formula & space group & system & method & cleavage energy [J/m²] \\
\hline
Te2Se & R3m & sheet, 1 layer & r2SCAN+D3(BJ) & 0.35 \\
MgI2 & R-3m, No. 166 & two-dimensional structure, 3L & HSE06+D3 & 0.14 \\
SnBr2 & P-3m1, No. 164 & two-dimensional structure, 1-layer slab & rev-vdW-DF2 & 0.18 \\
TiPtSe4 & C2/m, No. 12 & two-dimensional structure, 2L & HSE06+D3 & 0.33 \\
PbI2 & P3m1 & sheet, 4 layers & rVV10 & 0.27 \\
ordered InTe0.25Se0.375S0.375 & Cm, No. 8 & two-dimensional structure, 1-layer slab & r2SCAN+D3(BJ) & 0.26 \\
MoSSe & R3m, No. 160 & two-dimensional structure, 4L & HSE06+D3 & 0.37 \\
ordered W0.5Mo0.5S1.5Se0.5 & Cm, No. 8 & two-dimensional structure, 1-layer slab & rVV10 & 0.45 \\